First-principles data

With DFT (r2SCAN), we obtain for calcium dichloride (CaCl₂) (space group #225) a lattice constant a of 6.702 Å, a density of 2.449 g/cm³, a mean distance to the nearest neighbour of 2.902 Å and a mean distance from Cl to its 4 nearest neighbours of 2.902 Å. When CaCl2 (hydrophilite, Pnnm) is measured, the density is 2.175 g/cm³ (X-ray).
With PBE+D3(BJ), we obtain for a two-dimensional structure of PtSSe (two layers, parallel, Se over Se) a lattice constant a of 3.643 Å, a mean distance to the nearest neighbour of 2.445 Å, a height between the outermost atoms of 7.415 Å and a spacing of the two layers' centres of 4.868 Å.
Calculations on a two-dimensional structure of AsSbSe₂Te with PBE+D3(BJ) yield a lattice constant a of 3.957 Å, a mean distance to the nearest neighbour of 2.771 Å and a height between the outermost atoms of 6.970 Å.
Calculations on a two-dimensional structure of GeSb₂S₄ with rev-vdW-DF2 yield a lattice constant a of 3.843 Å, a mean distance to the nearest neighbour of 2.656 Å and a height between the outermost atoms of 10.06 Å.
With PBE+D3(BJ), we obtain for a two-dimensional structure of BiInSeTe₂ (two layers, parallel, Te over In) a lattice constant a of 4.219 Å, a mean distance to the nearest neighbour of 2.959 Å, a height between the outermost atoms of 16.85 Å and a spacing of the two layers' centres of 9.910 Å.
Calculations on a two-dimensional structure of HfSSe (two layers, parallel, S over Se) with PBE+D3(BJ) yield a lattice constant a of 3.664 Å, a mean distance to the nearest neighbour of 2.582 Å, a height between the outermost atoms of 9.551 Å and a spacing of the two layers' centres of 6.518 Å.
Calculations on tetragonal barium metatitanate (space group #99) with DFT (PBE) yield a lattice constant a of 3.986 Å, a density of 5.825 g/cm³, a mean distance to the nearest neighbour of 2.088 Å and a mean distance from Ba to its 12 nearest neighbours of 2.869 Å. Experimentally, it has a = 4, c = 4.03 Å (tetragonal perovskite (E2_1)) and a density of 5.9 g/cm³.
Calculations on CsSnI₂Br perovskite (space group #123) with DFT (r2SCAN) yield a lattice constant a of 6.263 Å, a lattice constant c of 5.820 Å, a density of 4.258 g/cm³, a mean distance to the nearest neighbour of 3.272 Å and a mean distance from I to its 2 nearest neighbours of 3.131 Å.
With rev-vdW-DF2, we obtain for a two-dimensional structure of iron diiodide (FeI₂) a lattice constant a of 3.958 Å, a mean distance to the nearest neighbour of 2.803 Å and a height between the outermost atoms of 3.245 Å.
With DFT (PBEsol), we obtain for Cd₂ZnS₃ (space group #156) a lattice constant a of 4.000 Å, a lattice constant c of 9.907 Å, a density of 4.674 g/cm³, a mean distance to the nearest neighbour of 2.421 Å and a mean distance from S to its 4 nearest neighbours of 2.461 Å.
Calculations on a sheet of GaTe with PBE+D3(BJ) yield a lattice constant a of 4.074 Å, a mean distance to the nearest neighbour of 2.565 Å and a height between the outermost atoms of 5.021 Å.
With PBE+D3(BJ), we obtain for a two-dimensional structure of GeSSe (two layers, parallel, S over Se) a lattice constant a of 3.501 Å, a mean distance to the nearest neighbour of 2.478 Å, a height between the outermost atoms of 9.475 Å and a spacing of the two layers' centres of 6.560 Å.